Simulation summary

With r2SCAN+rVV10//rev-vdW-DF2, we obtain for the bond scission of adsorbed SiClCH3 that gives CH3* and SiCl* on the Si-terminated (110) surface of Mo3Si (remark: the same calculation in rev-vdW-DF2 missed its lab check) an activation barrier from the adsorbed reactant of 1.28 eV.